Computed values

r²SCAN+rVV10 run on Ca2Cd2As2Se in R-3m, No. 166 finished: volume = 24.5 Å³ per atom
r2SCAN run on Zr4Os7Ge6 in Im-3m finished: volume = 16.0 Å³ per atom
r2SCAN run on Y5Ag2 in C2/c, No. 15 finished: volume = 28.8 Å³ per atom
HSEsol run on Mg3MoO6 in R-3, No. 148 finished: volume = 10.6 Å³ per atom